Computed values

At the r2SCAN ΔSCF on r2SCAN+rVV10 geometries level, a C atom (in C2H5Cl3Ta; bonded to 3 H and C) of the adsorbed product of the step O-TaCl4* + BEt3 → O-TaEtCl3* + BEt2Cl (earlier: TaCl5 binds at O-H and loses Cl as HCl) on α-cristobalite SiO2(101) with 4.9 single silanols per nm² (coverage 0.61 per nm²) (remark: not checked against measurements; the product may have lower forms) shows a core-level C 1s binding-energy shift (relative to C bonded to 3 H and C in gaseous BEt3) of 0.04 eV, an initial-state part of the C 1s shift (relative to C bonded to 3 H and C in gaseous BEt3) of 0.89 eV and a final-state (screening) part of the C 1s shift (relative to C bonded to 3 H and C in gaseous BEt3) of -0.85 eV.